DFT results

Q: What does HSE12s give for BaSr7Pb2Te10 (space group Amm2) (remark: doubtful: it includes the strain energy of another functional's geometry)?
A: The ΔE_mix vs. I4/mmm Sr4PbTe5 and I4/mmm Ba4PbTe5 is 5.327 meV atom⁻¹.